DFT results

Formula & Space group & System & Functional & Result \\
\hline
NaSrTa2O6 & Cmmm & -2% biaxial strain in the (001) plane & PBEsol & electronic DOS in a window of about ±0.2 eV centered on the Fermi energy 0.169 states/eV per atom; strain energy E$_{s}$ 9.118 meV atom⁻¹; average of the two in-plane principal stresses (tension taken as positive) -5.984 GPa \\
NiAgCu4 & Pm & - & TPSS & electronic DOS in a window of about ±0.2 eV centered on the Fermi energy 0.376 states/eV per atom \\